Simulation summary

Calculations on Mg-doped monoclinic Hf0.5Zr0.5O2 (P21/c) with Mg on 3.12% of cation sites and charge-compensating vacancies on 1.56% of O sites (-2% biaxial strain relative to the polar phase's (111) plane, lowest-energy orientation for this phase, one Zr16Hf15MgO63 SQS cell) with r2SCAN+rVV10 (remark: not checked against measurements; the monoclinic phase is strongly distorted) yield a pseudocubic short-axis length of 5.042 Å, a bpc (apc ≤ bpc ≤ cpc) of 5.147 Å and a longest edge of the pseudocubic cell of 5.332 Å.